crystal & space group & theory & result & experiment \\
\hline
(2 1 0) ordered Sn$_{0.5}$Ge$_{0.5}$ surface & F$\bar{4}$3m & r2SCAN & specific surface energy 0.87 J m⁻² & - \\
Mg$_{2}$Mn$_{3}$O$_{8}$ & P6$_{3}$mc & r²SCAN+U & phonon mean free path at 50% cumulative lattice thermal conductivity at 300 K (BTE, r2SCAN+U) 73.6 nm; Γ$_{4ph}$/Γ$_{total}$ of heat-carrying phonons at 300 K (r2SCAN+U, BTE) 2.0 %; relative increase in r²SCAN+U κ$_{ph}$ at T = 300 K with isotope scattering switched off 0.7 % & - \\
pyrochlore Lu$_{2}$O$_{7}$V$_{2}$ & - & r2SCAN & magnetic moment 0.18 μB/atom & saturation moment per atom = 0.169 μB (pyrochlore, 4.2 K) \\
(1 0 0) Ag$_{2}$LaMg$_{4}$ surface & P4$_{2}$/mnm & r2SCAN & specific surface energy 0.94 J m⁻² & - \\